DFT results

We ran r²SCAN on the (101) surface of BiAsO4 (I41/a) (ending in Bi over O) and found that its mean in-plane tensile surface stress is 1.9 N/m.
We ran HSE06 on a V<sub>Si</sub>-N<sub>C</sub> pair in 4H-SiC (P6<sub>3</sub>mc) (remark: N_C–v_Si can rearrange into a lower defect; shallow levels aren't counted) and found that its highest thermodynamically stable charge state is 1 e and its lowest stable charge state is -3 e.
When the Al4 Co1 Fe3 (1 0 0) surface (P4/mmm) (terminated by Fe<sub>3</sub>Co over 4 Al) is calculated with r²SCAN, the E<sub>vac</sub> − E<sub>F</sub> is 4.29 eV.
When the CsCl-type RhIn (1 1 1) surface (Pm-3m) (terminated by half a plane of Rh over In) is calculated with r²SCAN, the E<sub>vac</sub> − E<sub>F</sub> is 4.55 eV.
When an Al<sub>Ti</sub> center in S2 Ti1 (R-3m) (at the allowed chemical potentials that minimize its formation energy) is calculated with r2SCAN+rVV10 with HSE06 band edges, the energy of formation for net charge +1 with the electron chemical potential at the VBM is 1.67 eV, the energy of formation for net charge 0 with the electron chemical potential at the VBM is 1.01 eV and the energy of formation for net charge -1 with the electron chemical potential at the VBM is 1.01 eV.
We ran r²SCAN on the β-Mn-type Mo<sub>3</sub>Al<sub>2</sub>C (1 1 0) surface (terminated by 2 Mo over 2 Al) and found that its outward relaxation of surface Mo atoms relative to the slab center is -0.24 angstrom.
We ran r2SCAN with HSE06 band edges on a Sb<sub>Se</sub> center in B2 Ba1 Se6 (Cmce) (Wyckoff position 16g (0.21, 0.19, 0.59)) and found that its E(+/0) - E<sub>VBM</sub> is 0.86 eV, its E<sub>CBM</sub> - E(+/0) is 1.85 eV, its E(0/−) - E<sub>VBM</sub> is 1.31 eV and its E<sub>CBM</sub> - E(0/−) is 1.40 eV.
We ran r2SCAN with HSE06 band edges on Ca5Ga6O14 (Cmc21) and found that its p-type doping limit above the VBM is 1.19 eV and its n-type doping limit below the CBM is 0.17 eV.
We ran r²SCAN on the Cr1 O4 Tb1 (1 0 1) surface (I4<sub>1</sub>/amd) (terminated by O over CrO and O) and found that its surface energy is 0.93 J/m².
When a Mn<sub>Sn</sub> center in S4 Sn1 Sr2 (Ama2) is calculated with r2SCAN+rVV10 with HSE06 band edges (remark: further charges may be stable), the unpaired electron count at charge +1 is 2, the unpaired electron count at charge 0 is 3, the unpaired electron count at charge -1 is 4 and the unpaired electron count at charge -2 is 5.
When a V<sub>Cd</sub> center in Cd1 Cu2 S1 Sn1 Te3 (Cm) (at the allowed chemical potentials that minimize its formation energy) is calculated with r2SCAN+rVV10 with HSE06 band edges, the energy of formation for net charge 0 with the electron chemical potential at the VBM is 1.47 eV, the energy of formation for net charge -1 with the electron chemical potential at the VBM is 1.50 eV and the energy of formation for net charge -2 with the electron chemical potential at the VBM is 1.64 eV.
We ran HSE06 on the Ag1 Cu1 Ga2 O4 (11-20) surface (P-6m2) (terminated by Ag1 Cu1 Ga2 O4 over Ag1 Cu1 Ga2 O4, from the bulk band edges) and found that its IP is 5.29 eV.